First-principles data

DFT-PBEsol run on KLiZnTe2 (I-4m2) finished: low-frequency dielectric constant = 12.6
DFT-PBEsol run on Ca2ZnSO6 (R-3) finished: low-frequency dielectric constant = 20.5
DFT-PBEsol run on triclinic InPS2Se2 (P1) finished: low-frequency dielectric constant = 10.7
DFT-PBEsol run on Mg3ZnO4 (Pmmm), -1% biaxial strain in the (100) plane finished: low-frequency dielectric constant = 12.1
DFT-PBEsol run on scheelite-type calcium selenate finished: low-frequency dielectric constant = 10.6
DFT-PBEsol run on orthorhombic Zn3STe2 (Imm2) (remark: doubtful) finished: low-frequency dielectric constant = 11.2
DFT-PBEsol run on In2Al3PAs4 (Imm2), +1% biaxial strain in the (001) plane (remark: doubtful) finished: low-frequency dielectric constant = 13.6
DFT-PBEsol run on rhombohedral PdCa4S6 (R-3c) (remark: doubtful) finished: low-frequency dielectric constant = 30.2
DFT-PBEsol run on matlockite-type BaFBr (P4/nmm) finished: low-frequency dielectric constant = 9.0
DFT-PBEsol run on trigonal Ag3FrS2 (P-3m1) finished: low-frequency dielectric constant = 7.3
DFT-PBEsol run on hexagonal PdBaO3 (P63mc) finished: low-frequency dielectric constant = 14.9
DFT-PBEsol run on tetragonal niobium oxide arsenate (P4/nmm) finished: low-frequency dielectric constant = 15.4